{"formula": "fluorinated α-Al2O3(0001), with 10.2 F per nm²", "case": "top Al atom (originally bonded to 3 F and 3 O) carrying 1 HCOO (the surface has 1 F fewer), in a rebuilt form of the surface, 1.37 nm² cell", "xc": "r²SCAN+rVV10", "remark": "the surface has many rebuilt forms, and lower ones may exist", "distance the Al atom is displaced outwards [angstrom]": 0.07}